crystal & symmetry & system & method & remark & result \\
\hline
Hf2SnS6 & P-31m & sheet, 3 layers & HSE12s & - & E_vac − E_CBM 5.72 eV \\
AgP₂ScSe₆ & - & 2D form & HSE06 hybrid DFT & - & IP 6.37 eV \\
MnRhZr₂ & P4/mmm & (110) facet, t_film = 9.0 Å & GGA-PBEsol & - & ⟨dNN⟩ 2.674 Å; separation of the film's two opposite outermost atomic planes 6.924 Å; separation of the closest pair of atoms 2.605 Å \\
Rb2RuCl5Br & I4mm & (100) surface, 10.6 Å film & HSEsol & - & IP 7.07 eV \\
Al₅NbRh₄ & P4/mmm & (110) facet, t_film = 4.2 Å & GGA-PBEsol & - & E_surf 2.11 J/m² \\
CoCuAl & P3m1 & neutral Co vacancy, 27-atom cell, from the pure elements & SevenNet-0 (machine-learned potential) & - & formation enthalpy 1.26 eV \\
Sn₄Sr & C2/c & Pb_{Sn} (11-fold site), 1-in-24 replacement & r2SCAN meta-GGA & - & substitutional energy -0.10 eV \\
calcium iodide & - & Br_{I} in a sheet, 1-in-24 replacement & HSE06 hybrid DFT & - & unit-cell parameter a 4.524 Å; thickness excluding van der Waals radii 3.567 Å; average distance from the dopant site to its 3 nearest neighbors 2.929 Å; per-atom area change ΔA/A0 -0.514 % \\
AuInSn & F-43m & Hg substituting for In, 1 in 8 & r2SCAN meta-GGA & - & substitutional energy 0.36 eV \\
Bi₃O₆Sc & P2₁/c & Pb_{Bi} (6-fold site), 1-in-12 replacement & GAM & - & M_tot per cell 0.999 μ_B; maximum site-projected spin moment 0.241 μ_B \\
CGe₆Si₇ & R3 & Fᵢ⁰, simulation box of 28 atoms & r2SCAN meta-GGA & doubtful & M_tot per cell 0.444 μ_B; maximum site-projected spin moment 0.051 μ_B \\
Sr3Pt7Zn2 & C2/m & In substituting for Zn, 1 in 6 & BEEF-vdW & doubtful: it includes the strain energy of another functional's geometry & substitutional energy 0.45 eV \\